Simulation summary

Q: What does LAK on r2SCAN geometries give for an H atom (neighbours Zn at 1.69 Å (which has 3 O), Zn at 1.77 Å (3 O); nearest O at 2.63 and 2.79 Å) at an O vacancy holding one H (charge 0; as H on metal; the missing O was bonded to 1 Ga and 3 Zn; nearest metals Zn at 1.7 Å, Zn at 1.9 Å, Ga at 2.1 Å, Zn at 2.2 Å and In at 3.4 Å) in glassy InGaZnO4 (remark: not checked against measurements; a learned potential made the glass; it may ionize in a larger cell; this form is never the stable one in HSE06)?
A: The ¹H Fermi contact hyperfine coupling is 233 MHz, the smallest-magnitude principal value of the ¹H hyperfine tensor is 229 MHz, the middle eigenvalue of the ¹H hyperfine matrix (ordered by magnitude) is 232 MHz and the ¹H A-tensor principal value (largest by absolute value) is 237 MHz.

Q: What does LAK on r2SCAN geometries give for an H atom (neighbours Ga at 1.68 Å (which has 4 O), In at 2.02 Å (5 O); nearest O at 2.60 and 2.85 Å) at an O vacancy holding one H (charge 0; as H on metal; the missing O was bonded to 1 In, 1 Ga and 1 Zn; nearest metals In at 1.9 Å, Ga at 1.9 Å, Zn at 2.3 Å, Ga at 3.5 Å and Ga at 3.7 Å) in amorphous In-Ga-Zn oxide (In:Ga:Zn = 1:4:1) (remark: not checked against measurements; a learned potential made the glass; it may ionize in a larger cell; this form is never the stable one in HSE06)?
A: The ¹H Fermi contact hyperfine coupling is 41.4 MHz, the smallest-magnitude principal value of the ¹H hyperfine tensor is 34.6 MHz, the middle eigenvalue of the ¹H hyperfine matrix (ordered by magnitude) is 35.1 MHz and the ¹H A-tensor principal value (largest by absolute value) is 54.6 MHz.

Task: estimate the DFT (r2SCAN) result for an H atom (neighbours Zn at 1.64 Å (which has 3 O), In at 2.15 Å (4 O); nearest O at 2.78 and 2.79 Å) at an O vacancy holding one H (charge 0; as H on metal; the missing O was bonded to 2 In and 2 Zn; nearest metals In at 1.9 Å, Zn at 2.2 Å, In at 2.3 Å, Zn at 2.3 Å and In at 3.3 Å) in a-In–Ga–Zn–O with cation ratio In:Ga:Zn = 4:2:3 (remark: not checked against measurements; a learned potential made the glass; this form is never the stable one in HSE06).
Answer: ¹H Fermi contact hyperfine coupling 109 MHz, smallest-magnitude principal value of the ¹H hyperfine tensor 107 MHz, middle eigenvalue of the ¹H hyperfine matrix (ordered by magnitude) 108 MHz and ¹H A-tensor principal value (largest by absolute value) 113 MHz

Q: What does HSE06 on r2SCAN geometries give for an H atom (neighbours In at 1.89 Å (which has 4 O), In at 2.06 Å (5 O), In at 2.20 Å (5 O); nearest O at 2.48 and 2.66 Å) at an O vacancy holding one H (charge 0; as H on metal; the missing O was bonded to 4 In; nearest metals In at 2.1 Å, In at 2.1 Å, In at 2.1 Å, In at 2.6 Å and In at 2.9 Å) in a-In–Ga–Zn–O with cation ratio In:Ga:Zn = 3:2:1 (remark: not checked against measurements; a learned potential made the glass; it may ionize in a larger cell; this form is never the stable one in HSE06)?
A: The ¹H Fermi contact hyperfine coupling is 19.1 MHz, the smallest-magnitude principal value of the ¹H hyperfine tensor is 16.3 MHz, the middle eigenvalue of the ¹H hyperfine matrix (ordered by magnitude) is 16.6 MHz and the ¹H A-tensor principal value (largest by absolute value) is 24.3 MHz.